Computed values

When D022 VPd3 [I4/mmm] is calculated with r²SCAN (remark: not the ground state), the density is 10.59 g/cm^3, the avg. NN distance r_NN is 2.728 angstrom, the lattice parameter along the a axis is 3.858 angstrom, the unit-cell edge length c is 7.801 angstrom and the average distance from the Pd site to its 12 nearest neighbors is 2.738 angstrom. In the lab, it shows a = 3.847, c = 7.753 Å (D022).
We ran HSEsol on SiGe4C3 [I-42m] (+3% biaxial strain parallel to (100)) and found that its calculated VBM–CBM gap is 0.9 eV.